Simulation summary

formula  space group  theory  formation energy per atom [eV atom⁻¹]
CuTa2O6 (copper tantalum oxide)  #65  r2SCAN+U+rVV10  -2.5
ZrTa2O7 (zirconium tantalum oxide)  #52  r2SCAN  -3.2
CsCdThPSe2  Cmc21  r2SCAN+rVV10  -1.3
InMoO2  P21/m  r2SCAN+rVV10  -1.6